Simulation summary

r2SCAN-D4//ωB97X-D3(BJ) run on the gas-phase dissociative ionization e⁻ + SiOI → SiO + I⁺ + 2 e⁻ (remark: not checked against measurements) finished: thermochemical threshold energy at 0 K = 11.31 eV
ωB97M-V//ωB97X-D3(BJ) run on dissociative ionization of gaseous SiFCl2Br into SiCl2Br + F⁺ + 2 e⁻ by electron impact (remark: not checked against measurements) finished: thermochemical threshold energy at 0 K = 23.99 eV
detailed balance with unit sticking on r2SCAN+rVV10//rev-vdW-DF2 run on SiH2F2 adsorbed on Ni/Si-terminated NiSi(111) (remark: the same calculation in rev-vdW-DF2 missed its lab check on binding energies) finished: log10 of the desorption rate constant in s⁻¹ (200 °C) = 12.3, log10 of the desorption rate constant in s⁻¹ (300 °C) = 12.7, log10 of the desorption rate constant in s⁻¹ (400 °C) = 12.9
r2SCAN run on α-Al2O3, pair made of a chlorine dopant on an oxygen site and hydrogen at an interstitial site, in the q = 0 charge state finished: Bader charge of O (one atom 2.9 Å from the defect's centre) = -1.67 e, Bader charge of Al (one atom 3.2 Å from the defect's centre) = 2.50 e, Bader charge of Al (one atom 3.4 Å from the defect's centre) = 2.50 e, Bader charge of O (mean over 2 atoms 3.5 Å from the defect's centre) = -1.67 e, Bader charge of Al (one atom 3.6 Å from the defect's centre) = 2.49 e, Bader charge of O (one atom 3.7 Å from the defect's centre) = -1.67 e
transition-state theory on rev-vdW-DF2//r2SCAN+rVV10 run on bare tungsten(110), reaction HfCp(NMe2)3 → C11H22HfN3* + H* (by C-H scission; HfCp(NMe2)3 = (cyclopentadienyl)tris(dimethylamido)hafnium) at a full inhibitor layer of 1-hexyne (bound by BuCCH → C6H9* + ½ H2; 5.4 per nm²), less one molecule per cell,, 1.48 nm² supercell, gas pressure 10 Pa (remark: not checked against measurements; a product has no bond to the surface, and might desorb; an unconfirmed saddle; with estimated vibrations) finished: log10 of the reverse rate constant in s⁻¹ (250 °C) = -4.2
B2GP-PLYP-D3(BJ)//ωB97X-D3(BJ) run on the gas-phase dissociation IrCl(NH2) → Ir(NH2) + Cl (remark: not checked against measurements; a ground state's spin is unsure; spin-contaminated) finished: bond dissociation energy at 0 K = 3.78 eV
LC-ωPBE-D3(BJ)/SMD//B3LYP-D4 run on aqueous Si–N bond cleavage in Si(NH2)2F-N(SiH3)2 (Si3N4 cluster model) by H2O with the assistance of H3PO4, 3 additional explicit H₂O, etchant at 1 mol L⁻¹, associative reaction path (remark: this method missed its lab check; ωB97M-V's Si-N barriers are far below those from measured etch rates) finished: Gibbs energy barrier at 25 °C (largest rise from the reactants or any minimum reached first) = 25.9 kJ/mol, log10 of the Eyring rate per bond in s⁻¹ (25 °C, 1 mol/L of etchant) = 8.3
ωB97M-V//PBE0-D3(BJ) run on gaseous [Re(CO)5]2 finished: ground-state spin multiplicity = 1
PBEsol run on Mn at the Ru(0001)/TiN(111) coincidence interface with Ti-terminated TiN, 1.01 nm² of interface per solute atom, surface cell ratio 16:13, relative rotation 13.9°, residual TiN strain 0.3% / 0.3% (remark: the same calculation in r2SCAN missed its lab check; an idealized interface, with no sites tried inside the TiN; the conductor would break within itself first) finished: Rice-Wang change in the work of separation per solute atom (negative if embrittling) (solute on the TiN fracture surface) = 1.17 eV
HSE06 run on oxygen interstitial (O_i) in a-InGaZnO4 quenched at a rate of 270 K/ps, at a site where it rests at charge 0 as a peroxide ion, with O bonded to Ga at 2.10 Å, In at 2.19 Å, Ga at 2.28 Å, and O bonded to In at 2.22 Å, In at 2.24 Å (remark: a learned potential made the glass; not checked against measurements, and a related check on crystals missed; a single hole may be bound too weakly; one site in one model; includes a lasting rearrangement of the glass) finished: transition level below conduction band (0/-1) = 0.95 eV, transition level below conduction band (-1/-2) = 1.38 eV, transition level above valence band (0/-1) = 1.66 eV, transition level above valence band (-1/-2) = 1.23 eV
PBE0-D3(BJ) run on gaseous Mo(C6H6)(CO)3 finished: dipole moment = 5.93 D, HOMO energy = -6.12 eV, calculated HOMO-LUMO gap = 4.68 eV, zero-point energy = 336.4 kJ/mol, standard entropy at 298 K = 447 J/(mol K), harmonic wavenumber of the strongest infrared band = 2028 cm-1
r2SCAN run on monoclinic HfO2 (P21/c), N on O's site next to N on O's site, charge +4, at a 3-fold site of O, C1 symmetry, atom: one of the defect's two N, with 1 N and 3 Hf as neighbours finished: on-site force constant (stiffest axis, with all other atoms held) = 130.8 eV/Å², on-site force constant (middle axis, with all other atoms held) = 6.39 eV/Å², on-site force constant (softest axis, with all other atoms held) = 3.29 eV/Å²